DFT results

compound; theory; remark; activation energy from the adsorbed reactant [eV]
dissociation of adsorbed CHNH2 into adsorbed CNH2 and H on Mo(110); optB88-vdW//rev-vdW-DF2; the same calculation in rev-vdW-DF2 missed its lab check; 0.36